First-principles data

| Compound | Symmetry | Case | Theory | Remark | Result |
|---|---|---|---|---|---|
| tetragonal Ti4MoIr5 | P4/mmm | - | GGA-PBEsol | - | DOS within ~0.2 eV of E_F 0.950 states/eV per atom; G_H 95.07 GPa; Hill-averaged Young's modulus 254.7 GPa; single-crystal elastic constant C11 433.4 GPa; single-crystal elastic constant C12 147.7 GPa; single-crystal elastic constant C13 208.6 GPa |
| Sr3Pd2Sn3 | C2/m | (010) surface, 7.0 Å film | GGA-PBEsol | - | surface energy γ 1.04 J/m² |
| orthorhombic LuScInF7 | Immm | - | DFT-LDA | - | hole effective mass (harmonic mean over directions) 3.059 m0 |
| La2GeMoO8 | I-4 | neutral O vacancy (next to 1 Ge), 24-atom cell | r²SCAN | - | average outward displacement of the defect's nearest neighbors -0.108 angstrom; maximum host-atom displacement 0.396 angstrom |
| monoclinic Cs2BaSn2Te4 | C2/m | neutral vacancy on the tellurium sublattice (7-fold site), 27 atoms per supercell | sX-LDA | - | calculated widest band gap in the vicinity of the Fermi level 0.867 eV; calculated HOMO-LUMO gap 0.867 eV |
| Pt2NiAg | - | (11-20)-oriented film, thickness: approx. 8 Å | GGA-PBEsol | - | unit-cell parameter a 4.735 angstrom; cell parameter along the b axis 9.007 angstrom; average nearest-neighbour interatomic distance 2.566 angstrom; separation of the outermost nuclei along the surface normal 7.166 angstrom |
| monoclinic Sn3Ge2 | Cm | antimony replacing germanium (next to 3 Ge and 1 Sn), on 1 of 12 sublattice sites | GGA-PBEsol | - | DOS within ~0.4 eV of E_F 0.150 states/eV per atom |
| Hf4ZrCN4 | I4mm | O substituting for N (site 1 of 4), 1 in 20 | GGA-PBEsol | - | DOS within ~0.4 eV of E_F 0.264 states/eV per atom |
| NiAuIn4 | P4/mmm | (101) surface, 7.3 Å film | HSE | doubtful: it includes the strain energy of another functional's geometry | surface energy γ 0.78 J/m² |
| La2PdCu3Sn4 | C222 | Ge substituting for Sn (site 2 of 3), 1 in 12 | GGA-PBEsol | - | energy of substitution 0.00 eV |
| diyttrium carbide electride | R-3m | (10-11) face, film 15.2 angstroms in thickness | optB86b-vdW | - | DOS within ~0.2 eV of E_F 0.952 states/eV per atom |
| WMoGe2 | - | (11-20)-oriented film, thickness: approx. 10 Å | r²SCAN | - | DOS within ~0.2 eV of E_F 0.489 states/eV per atom |